Formula; System; Method; Remark; Result
amorphous InGaZnO_x (In/Ga/Zn molar ratio 1/1/2); "O atom (bonded to 1 Ga and 3 Zn; 3.98 Å from the defect) at an O vacancy holding one H (charge -1; as H on metal; the missing O was bonded to 1 Ga and 2 Zn; nearest metals Ga at 1.8 Å, Zn at 2.0 Å, Zn at 2.6 Å, Zn at 3.2 Å and Zn at 3.7 Å)"; HSE06 on r2SCAN geometries; "such values missed their lab check; a learned potential made the glass; it may ionize in a larger cell; metals trap two of the electrons, and in HSE06 such forms are almost never as stable as charge +1; includes a lasting rearrangement of the glass"; ¹⁷O quadrupole coupling constant (C_Q) -3.39 MHz
a-InGaZnO₄ (low density, 5.53 g/cc); "O atom (bonded to 1 In, 1 Ga and 1 Zn; to 1 In, 1 Ga and 2 Zn without the defect; 2.84 Å from the defect) at an O vacancy holding one H (charge +1; as H on metal; the missing O was bonded to 2 In and 1 Ga; nearest metals In at 2.0 Å, In at 2.2 Å, Ga at 2.9 Å, Ga at 3.1 Å and Zn at 3.2 Å)"; DFT (r2SCAN); "such values missed their lab check; a learned potential made the glass"; "¹⁷O quadrupole coupling constant (C_Q) 4.78 MHz; quadrupolar asymmetry 0.14"
a-In-Zn-O (cation ratio In:Zn = 1:3); "O atom (bonded to 2 In and 2 Zn; 3.23 Å from the defect) at interstitial H (charge -1; as a hydroxyl; nearest metals Zn at 2.4 Å, Zn at 2.4 Å, In at 2.5 Å, In at 2.6 Å and Zn at 3.4 Å)"; DFT (r2SCAN); "such values missed their lab check; a learned potential made the glass; it may ionize in a larger cell; metals trap two of the electrons, and in HSE06 such forms are almost never as stable as charge +1"; "¹⁷O quadrupole coupling constant (C_Q) -1.43 MHz; quadrupolar asymmetry 0.69"
amorphous InGaZnO_x (In/Ga/Zn molar ratio 5/1/3); "O atom (bonded to 4 In; to 3 In without the defect; 3.14 Å from the defect) at interstitial H (charge -1; as H on metal; nearest metals In at 1.9 Å, In at 2.1 Å, Ga at 2.2 Å, Zn at 3.0 Å and Zn at 3.1 Å)"; LAK on r2SCAN geometries; "such values missed their lab check; a learned potential made the glass; usually not the lowest form at this charge"; ¹⁷O quadrupole coupling constant (C_Q) 2.42 MHz
amorphous InGaZnO_x (In/Ga/Zn molar ratio 4/2/3); "O atom (bonded to 1 Ga and 2 Zn; 2.69 Å from the defect) at an O vacancy holding one H (charge +1; as H on metal; the missing O was bonded to 2 In and 1 Zn; nearest metals In at 2.0 Å, Zn at 2.1 Å, In at 2.1 Å, Ga at 3.5 Å and In at 3.5 Å)"; DFT (r2SCAN); "such values missed their lab check; a learned potential made the glass; the sign means little, as η is near 1"; "¹⁷O quadrupole coupling constant (C_Q) -3.33 MHz; quadrupolar asymmetry 0.97"
amorphous InGaZnO_x (In/Ga/Zn molar ratio 1/3/6); "O atom (bonded to 1 In, 1 Ga and 1 Zn; 3.02 Å from the defect) at an O vacancy holding one H (charge +1; as H on metal; the missing O was bonded to 1 Ga and 3 Zn; nearest metals Zn at 1.8 Å, Zn at 1.9 Å, Zn at 2.3 Å, Ga at 2.8 Å and Zn at 3.3 Å)"; DFT (r2SCAN); "such values missed their lab check; a learned potential made the glass"; "¹⁷O quadrupole coupling constant (C_Q) 5.27 MHz; quadrupolar asymmetry 0.39"
amorphous InGaZnO_x (In/Ga/Zn molar ratio 2/1/3); "O atom (bonded to 3 In and 1 Zn; 2.89 Å from the defect) at an O vacancy holding two H (charge 0; as two H on metals; the missing O was bonded to 1 In and 2 Zn; nearest metals Zn at 2.2 Å, In at 2.2 Å, Zn at 2.4 Å, In at 2.9 Å and Zn at 3.2 Å)"; DFT (r2SCAN); "such values missed their lab check; a learned potential made the glass"; "¹⁷O quadrupole coupling constant (C_Q) 2.92 MHz; quadrupolar asymmetry 0.49"
glassy In₂O₃; "O atom (bonded to 4 In; 3.71 Å from the defect) at interstitial H (charge -1; as H on metal; nearest metals In at 1.8 Å, In at 2.0 Å, In at 2.2 Å, In at 3.0 Å and In at 3.4 Å)"; DFT (r2SCAN); "such values missed their lab check; a learned potential made the glass; usually not the lowest form at this charge; includes a lasting rearrangement of the glass"; "¹⁷O quadrupole coupling constant (C_Q) -2.77 MHz; quadrupolar asymmetry 0.56"
amorphous InGaZnO_x (In/Ga/Zn molar ratio 4/1/1); "O atom (bonded to 2 In and 1 Ga; 3.56 Å from the defect) at an O vacancy holding one H (charge +1; as H on metal; the missing O was bonded to 2 In and 1 Ga; nearest metals In at 2.0 Å, In at 2.2 Å, Ga at 2.9 Å, In at 3.3 Å and In at 3.9 Å)"; LAK on r2SCAN geometries; "such values missed their lab check; a learned potential made the glass; includes a lasting rearrangement of the glass"; ¹⁷O quadrupole coupling constant (C_Q) 4.37 MHz
amorphous InGaZnO_x (In/Ga/Zn molar ratio 2/1/1); "O atom (bonded to 1 In and 2 Ga; 3.43 Å from the defect) at an O vacancy (charge +2; the missing O was bonded to 2 In and 1 Ga; nearest metals In at 2.2 Å, Ga at 2.9 Å, Zn at 3.2 Å, In at 3.4 Å and Ga at 3.8 Å)"; LAK on r2SCAN geometries; "such values missed their lab check; a learned potential made the glass"; ¹⁷O quadrupole coupling constant (C_Q) 4.97 MHz
amorphous In-Ga-Zn oxide (In:Ga:Zn = 1:1:4); "O atom (bonded to 4 Zn; 2.58 Å from the defect) at an O vacancy holding one H (charge -1; as H on metal; the missing O was bonded to 1 Ga and 2 Zn; nearest metals Zn at 1.6 Å, Zn at 1.7 Å, Zn at 2.1 Å, Zn at 2.2 Å and Zn at 3.3 Å)"; HSE06 on r2SCAN geometries; "such values missed their lab check; a learned potential made the glass; it may ionize in a larger cell; metals trap two of the electrons, and in HSE06 such forms are almost never as stable as charge +1; includes a lasting rearrangement of the glass"; ¹⁷O quadrupole coupling constant (C_Q) -2.64 MHz